Calculated properties

compound & system & theory & remark & internal electric field along the film normal (positive along the polarization) [MV/cm] \\
\hline
Pd/o-ZrO₂/Pd stack in short circuit ((001)-oriented Pca2_1 film, (111)-oriented metal) & sharp-interface monodomain model, 8 cation planes, fcc Pd strained to the film's in-plane cell, cubic fluorite reference for P & self-consistent HSE06 on r2SCAN+rVV10 geometries & not checked against measurements; the electrode is strained by up to 5.9%; a hybrid is unreliable in the metal & 4.1 \\
ferroelectric orthorhombic (Pca2_1) Hf₀.₅Zr₀.₅O₂(001) sandwiched between short-circuited Rh(001) electrodes & monodomain ordered-alloy ferroelectric 8 cation layers thick, fcc Rh constrained to its in-plane lattice, abrupt interfaces, polarization with respect to Fm-3m fluorite & r2SCAN+rVV10 & not checked against measurements; the electrode is strained by up to 6.2%; an electrode reconstructed & 3.8 \\
wurtzite Al₀.₆₇Sc₀.₃₃N(0001) capacitor with short-circuited Mo(110) electrodes & 8 cation planes thick, ordered alloy with zigzag chains of the rarer cation, bcc Mo strained to fit the film, single domain, with 1/3 F added for each outermost cation at its top interface, polarized away from the top interface & RPBE on r2SCAN+rVV10 geometries & not checked against measurements; an interface reacted & 1.6 \\
a shorted capacitor of wurtzite Al0.67Sc0.33N (0001) between Ti-ended TiN(111) electrodes & 8 cation planes thick, ordered alloy with zigzag chains of the rarer cation, rock-salt TiN strained to fit the film, abrupt single-domain model, with 1 N removed and 1 O added for each outermost cation at its top interface, polarized toward the top interface & r2SCAN+rVV10 & not checked against measurements; the electrode is strained by up to 5.6%; a band edge is near the Fermi level in r2SCAN+rVV10, so carriers may spill into the film & -2.4 \\